Compound	Space group	System	Functional	Remark	Result
intermetallic TiMoIr₃Co₃	P-4m2	+2% biaxial strain in (001), no Poisson relaxation	PET-MAD-S 1.6 (machine-learned potential)	-	energy relative to the unstrained cell 18.19 meV/atom; mean in-plane stress, positive in tension 10.79 GPa
WMoS₄ (tungsten molybdenum sulfide)	P-6m2	(0001) in-plane biaxial strain of +2%	PET-OMat-S+D3(BJ) (machine-learned potential)	-	energy relative to the unstrained cell 11.30 meV/atom; mean in-plane stress, positive in tension 5.059 GPa
Mg₃Pb₅S₇Se	R3m	(0001) in-plane biaxial strain of -0.8%	DFT-PBEsol	-	energy relative to the unstrained cell 0.857 meV/atom; mean in-plane stress, positive in tension -0.700 GPa
LaYTa₂O₈ (lanthanum yttrium tantalum oxide)	P2	(010) in-plane biaxial strain of -1%	MACE-MPA-0 (machine-learned potential)	-	energy relative to the unstrained cell 2.376 meV/atom; mean in-plane stress, positive in tension -2.879 GPa
4H-copper	P6₃/mmc	+1.5% uniaxial deformation along [11-20], cell otherwise fixed	PET-OMat-S (machine-learned potential)	-	energy relative to the unstrained cell 1.693 meV/atom; uniaxial stress, positive in tension 2.951 GPa
intermetallic W₃Mo₂	C2/m	(010) in-plane biaxial strain of -2%	EAM (force field)	-	energy relative to the unstrained cell 21.70 meV/atom; mean in-plane stress, positive in tension -11.35 GPa
tantalum nitride	I4₁md	(001) in-plane biaxial strain of -2%	SevenNet-0+D3(BJ) (machine-learned potential)	-	energy relative to the unstrained cell 18.78 meV/atom; mean in-plane stress, positive in tension -14.06 GPa
yavapaiite-type BaGeP₂O₈	C2/m	ε_[100] = -3%, uniaxial	DFT-PBEsol	-	energy relative to the unstrained cell 3.939 meV/atom; uniaxial stress, positive in tension -2.877 GPa
Mg8S7Se	P3m1	+0.5% uniaxial strain along [1-100]	SevenNet-l3i5 (machine-learned potential)	-	energy relative to the unstrained cell 0.100 meV/atom; uniaxial stress, positive in tension 0.273 GPa
Al₃GaP₄ (aluminum gallium phosphide)	P-43m	+1.6% biaxial strain in (111), no Poisson relaxation	PET-OMat-S (machine-learned potential)	-	energy relative to the unstrained cell 6.541 meV/atom; mean in-plane stress, positive in tension 3.018 GPa
Fe2W	P63/mmc	+3.6% shear strain between [0001] and [1-100]	MACE-MPA-0 (machine-learned potential)	-	energy relative to the unstrained cell 4.802 meV/atom; shear stress 3.492 GPa
GaAlAs₂ (gallium aluminum arsenide)	P-4m2	-4.5% biaxial strain in (001), no Poisson relaxation	PET-OMAD-S (machine-learned potential)	-	energy relative to the unstrained cell 47.31 meV/atom; mean in-plane stress, positive in tension -8.177 GPa
Sc₃GaAl₂N₆ (scandium gallium aluminum nitride)	Amm2	+2.4% biaxial strain in (100), no Poisson relaxation	PET-OMat-S+D3(BJ) (machine-learned potential)	-	energy relative to the unstrained cell 17.25 meV/atom; mean in-plane stress, positive in tension 9.113 GPa
nevskite (bismuth monoselenide)	-	(0001) in-plane biaxial strain of +1%	r2SCAN+D3(BJ)	-	energy relative to the unstrained cell 1.449 meV/atom; mean in-plane stress, positive in tension 0.778 GPa
BiNb₂Ge₂Sb	P4mm	(100) in-plane biaxial strain of -0.8%	PET-MAD-S 1.6 (machine-learned potential)	-	energy relative to the unstrained cell 1.537 meV/atom; mean in-plane stress, positive in tension -1.600 GPa
manganese sulfide	P6₃/mmc	[1-100], [0001] shear strain component = +2.25%	DFT-PBEsol	doubtful: it includes the strain energy of another functional's geometry	energy relative to the unstrained cell 0.423 meV/atom
intermetallic NiCu₇	Fm-3m	(001) in-plane biaxial strain of +2%	GFN1-xTB (tight binding)	-	energy relative to the unstrained cell 1.761 meV/atom; mean in-plane stress, positive in tension 0.907 GPa
Ba₂SrTi₃O₉ (barium strontium titanium oxide)	P4mm	(001) in-plane biaxial strain of -1.2%	PET-OMAD-S (machine-learned potential)	-	energy relative to the unstrained cell 3.189 meV/atom; mean in-plane stress, positive in tension -3.454 GPa
rock-salt calcium sulfide	Fm-3m	ε_[001] = +1%, uniaxial	DFT-PBE	-	energy relative to the unstrained cell 0.738 meV/atom; uniaxial stress, positive in tension 1.087 GPa
ZrMoN2	P-3m1	+1.5% biaxial strain in the (0001) plane, other dimensions held	SevenNet-0 (machine-learned potential)	-	energy relative to the unstrained cell 9.177 meV/atom; mean in-plane stress, positive in tension 8.347 GPa
intermetallic Co₂AgPd	P-6m2	+1.6% uniaxial deformation along [1-100], cell otherwise fixed	EAM (force field)	-	energy relative to the unstrained cell 2.652 meV/atom; uniaxial stress, positive in tension 3.801 GPa
BST50	Pm	+1.6% biaxial strain in (100), no Poisson relaxation	PET-OMAD-S (machine-learned potential)	-	energy relative to the unstrained cell 5.822 meV/atom; mean in-plane stress, positive in tension 4.501 GPa
MoSeTe	-	two-dimensional structure, both in-plane lattice constants changed by +1.5%	CHGNet 0.3.0 (machine-learned potential)	-	energy relative to the unstrained cell 2.841 meV/atom; mean in-plane stress, positive in tension 0.689 N/m
InAlP₂ (indium aluminum phosphide)	P-4m2	ε_[001] = +0.8%, uniaxial	PET-OMat-S+D3(BJ) (machine-learned potential)	-	energy relative to the unstrained cell 0.291 meV/atom; uniaxial stress, positive in tension 0.517 GPa